First-principles data

- monoclinic F₈TeTi (space group P2₁/m): r2SCAN+rVV10 density 3.47 g/cc, E_compound − E_competing phases 34 meV atom⁻¹, cohesive energy (E_coh) 4.38 eV per atom
- Remeika phase Ca₃Rh₄Sn₁₃: DFT (r2SCAN) density 7.44 g/cc, E_compound − E_competing phases -1 meV atom⁻¹, cohesive energy (E_coh) 4.01 eV per atom, DOS at EF 0.48 per eV per atom